Simulation summary

* LaRhAu2 (C2/c): HSE calculated electronic band gap 0.00 eV
* trigonal Rb3EuSb2O6 (P-3m1, trigonal): r²SCAN calculated electronic band gap 0.55 eV
* VSF3 (P21/c): HSE calculated electronic band gap 2.09 eV
* orthorhombic SnGe3Se4 (Pmn2_1, orthorhombic): HSE calculated electronic band gap 0.81 eV